Computed values

With DFT-r2SCAN, we obtain for the (201) surface of SiN2 [Pa-3] (ending in N over N and 2 Si) a calculated E<sub>gap</sub> at the surface of 1.64 eV.
With DFT-HSE06, we obtain for Br on S's site in Tl4SiS4 [Cc] (site 4a at 0.35 0.35 0.63) a (+/-) thermodynamic transition level above the valence band edge of 1.89 eV and a (+/-) thermodynamic transition level below the conduction band edge of 0.55 eV.